Computed values

crystal, space group, case, theory, result
ordered Hf0.2Zr0.6Ti0.2N, R3m, -, LDA, unit cell dimension a 3.149 Å; cell parameter along the c axis 38.46 Å
MgCu2, R-3m, "Cd substituting for Mg, under -1.5% of biaxial strain in the (111) plane, 1 in 8", PBEsol, DOS within ~0.4 eV of EF 0.371 states/eV per atom
TaVC, P3m1, "(11-20) surface, 7.5 Å film", r2SCAN, WF 3.51 eV
TlCsClI(110), P4mm, 14.1 Å thick film, LDA, CBM depth below vacuum 2.37 eV